formula, space group, case, method, result
As1 Cs1 Pb1, R3m, "(010) slab, 19.6 Å thin film", hybrid DFT (HSE06), average nearest-neighbour interatomic distance 3.027 Å; vertical distance between the film's topmost and bottommost nuclei 18.96 Å; closest atom–atom distance 2.614 Å
P1 S1 U1, P4/nmm, "(100) slab, 3.7 Å thin film", DFT (PBEsol), average nearest-neighbour interatomic distance 2.526 Å; vertical distance between the film's topmost and bottommost nuclei 3.284 Å; closest atom–atom distance 2.287 Å
Al4 Ni1 Pt1 Ru2, P4mm, "(110) slab, 10.6 Å thin film", DFT (r2SCAN), average nearest-neighbour interatomic distance 2.502 Å; vertical distance between the film's topmost and bottommost nuclei 8.611 Å; closest atom–atom distance 2.372 Å
hcp Ag, P63/mmc, "(10-11) surface, 4.4 Å film", DFT (r2SCAN), average nearest-neighbour interatomic distance 2.867 Å; vertical distance between the film's topmost and bottommost nuclei 2.541 Å; closest atom–atom distance 2.852 Å
Al3 Fe1 Mn2, P4/mmm, "(101) slab, 8.1 Å thin film", DFT (PBEsol), average nearest-neighbour interatomic distance 2.480 Å; vertical distance between the film's topmost and bottommost nuclei 7.292 Å; closest atom–atom distance 2.399 Å
Ca2 Hf1 O4, Pbam, "(100) slab, 8.5 Å thin film", hybrid DFT (HSE06), average nearest-neighbour interatomic distance 2.121 Å; vertical distance between the film's topmost and bottommost nuclei 8.024 Å; closest atom–atom distance 1.958 Å
Ca1 P1 Pt1, P6_3/mmc, "(11-20) slab, 8.0 Å thin film", DFT (r2SCAN), average nearest-neighbour interatomic distance 2.514 Å; vertical distance between the film's topmost and bottommost nuclei 6.364 Å; closest atom–atom distance 2.252 Å
ordered Cs0.5Li0.5I, P4/nmm, "(100) slab, 11.0 Å thin film", hybrid DFT (HSE06), average nearest-neighbour interatomic distance 3.000 Å; vertical distance between the film's topmost and bottommost nuclei 9.060 Å; closest atom–atom distance 2.658 Å
Ag2 In1 Sr2, C2/c, "(010) slab, 6.1 Å thin film", DFT (PBEsol), average nearest-neighbour interatomic distance 2.921 Å; vertical distance between the film's topmost and bottommost nuclei 4.968 Å; closest atom–atom distance 2.715 Å
Co1 P2 U1, P4/nmm, "(100) slab, 7.3 Å thin film", DFT (PBEsol), average nearest-neighbour interatomic distance 2.409 Å; vertical distance between the film's topmost and bottommost nuclei 5.648 Å; closest atom–atom distance 2.193 Å
RhSnTe, P21/c, "(110) surface, 8.8 Å film", DFT (r2SCAN), average nearest-neighbour interatomic distance 2.570 Å; vertical distance between the film's topmost and bottommost nuclei 8.664 Å; closest atom–atom distance 2.493 Å
Pb7 S5 Se2, P-1, "(010) slab, 8.5 Å thin film", hybrid DFT (HSE06), average nearest-neighbour interatomic distance 2.742 Å; vertical distance between the film's topmost and bottommost nuclei 6.970 Å; closest atom–atom distance 2.626 Å
Y5Pd4Ga, P4/mmm, "(110) surface, 7.4 Å film", DFT (r2SCAN), average nearest-neighbour interatomic distance 2.935 Å; vertical distance between the film's topmost and bottommost nuclei 5.135 Å; closest atom–atom distance 2.800 Å
CaZn2Sb2, P-3m1, "(10-11) surface, 13.6 Å film", DFT (r2SCAN), average nearest-neighbour interatomic distance 2.750 Å; vertical distance between the film's topmost and bottommost nuclei 11.02 Å; closest atom–atom distance 2.583 Å
TaAs2, I4/mmm, "(101) surface, 9.5 Å film", DFT (r2SCAN), average nearest-neighbour interatomic distance 2.661 Å; vertical distance between the film's topmost and bottommost nuclei 8.696 Å; closest atom–atom distance 2.637 Å
Si1 Ti2, P6_3/mmc, "(10-10) slab, 3.8 Å thin film", DFT (r2SCAN), average nearest-neighbour interatomic distance 2.562 Å; vertical distance between the film's topmost and bottommost nuclei 2.660 Å; closest atom–atom distance 2.519 Å
Bi1 Sc2 Se1, R3m, "(11-20) slab, 3.9 Å thin film", DFT (r2SCAN), average nearest-neighbour interatomic distance 2.668 Å; vertical distance between the film's topmost and bottommost nuclei 3.278 Å; closest atom–atom distance 2.593 Å
Rh3 Sn4, R-3m, "(10-11) slab, 10.5 Å thin film", DFT (r2SCAN), average nearest-neighbour interatomic distance 2.641 Å; vertical distance between the film's topmost and bottommost nuclei 8.912 Å; closest atom–atom distance 2.600 Å
TiRu5Al4, P4/mmm, "(110) surface, 4.2 Å film", DFT (r2SCAN), average nearest-neighbour interatomic distance 2.535 Å; vertical distance between the film's topmost and bottommost nuclei 2.113 Å; closest atom–atom distance 2.524 Å
Al1 Mg3 Y3 Zn2, P-62m, "(10-10) slab, 13.1 Å thin film", DFT (r2SCAN), average nearest-neighbour interatomic distance 2.895 Å; vertical distance between the film's topmost and bottommost nuclei 11.82 Å; closest atom–atom distance 2.799 Å
ordered W0.6Mo0.4, Fmmm, "(010) slab, 6.7 Å thin film", DFT (r2SCAN), average nearest-neighbour interatomic distance 2.682 Å; vertical distance between the film's topmost and bottommost nuclei 4.337 Å; closest atom–atom distance 2.677 Å
Ir1 P1 Te1, P2_1/c, "(001) slab, 12.1 Å thin film", DFT (r2SCAN), average nearest-neighbour interatomic distance 2.388 Å; vertical distance between the film's topmost and bottommost nuclei 10.31 Å; closest atom–atom distance 2.255 Å
F6 Ge1 Sr1, Fm-3m, "(001) slab, 12.6 Å thin film", hybrid DFT (HSE06), average nearest-neighbour interatomic distance 1.867 Å; vertical distance between the film's topmost and bottommost nuclei 11.98 Å; closest atom–atom distance 1.736 Å
MgCu3Zn2, -, "(10-10) film, about 11 Å thick, with Pt for the outermost Cu", DFT (PBEsol), average nearest-neighbour interatomic distance 2.489 Å; separation of the outermost nuclei along the surface normal 9.856 Å; minimum distance d_min from a substitution site to any atom in the rest of the slab 2.441 Å